Simulation summary

(001)-oriented polar orthorhombic ZrO$_{2}$ (space group Pca2_1) between short-circuited (110)-oriented molybdenum electrodes, 8 cation planes thick, bcc Mo strained to fit the film, abrupt single-domain model, polarization counted from cubic fluorite, with 1/2 H added for each outermost cation at its top interface, polarized away from the top interface | PBEsol on r2SCAN+rVV10 geometries (remark: the same calculation in HSE06 missed its lab check) | electron barrier (interface that the polarization points away from) 1.32 eV | electron barrier (interface that the polarization points toward) 1.18 eV | hole barrier (interface that the polarization points away from) 2.53 eV | hole barrier (interface that the polarization points toward) 2.67 eV
reaction HI* → H* + I* on Ru(0001) precovered with 3.1 Me-amd per nm², 1.59 nm² cell, Me-amd: N,N'-dimethylacetamidinate | rev-vdW-DF2 (remark: this method missed its lab check on clean surfaces' barriers; the saddle is mainly another motion than the bond's breaking) | activation barrier from the adsorbed reactant 0.22 eV | reverse activation barrier from the separately adsorbed products 2.58 eV
Mo(110)/BCC Ta(110) coincidence interface doped with Pt, substitution at the Mo site under greatest compression, one solute per 0.63 nm², 9:8 surface-cell ratio, relative rotation 19.5°, Ta under 1.1% and 1.1% strain | r2SCAN (remark: not checked against measurements; an idealized interface, with no sites tried inside the Ta; an atom of the conductor has entered the other material) | segregation energy from a substitutional site in bulk Mo (negative if bound) 0.22 eV
single Rh interstitial in H-free a-SiOC containing 9% C, ground-state site in each structural model, averaged over models | DD-PBE0 on r2SCAN geometries (remark: not checked against measurements; the glass is a bond-switching model; this method may prefer other sites) | transition level above valence band (+3/+2) 0.73 eV | transition level above valence band (+2/+1) 2.05 eV | transition level above valence band (+1/0) 3.84 eV | transition level above valence band (0/-1) 4.79 eV